Calculated properties

* Cs$_3$F$_7$Ni in #127: r2SCAN+U distance to the next valence band 0.00 eV
* GaPt$_2$ in #51: r²SCAN states at the Fermi level per eV per atom of its element (Pt 5d) 0.18, states at the Fermi level per eV per atom of its element (Ga 4s) 0.010, states at the Fermi level per eV per atom of its element (Ga 4p) 0.050
* RbSb in #14: r2SCAN+rVV10 shifted to the HSE06 gap computed onset above band gap 0.08 eV, onset of direct absorption at 10 per μm 2.08 eV, direct absorption at 589 nm 11 per μm, efficiency of an ideal solar cell 0.5 μm thick by direct absorption 30.7 %
* F$_4$Fr$_2$Ni in #139: r2SCAN+U distance to the next valence band of its spin 0.00 eV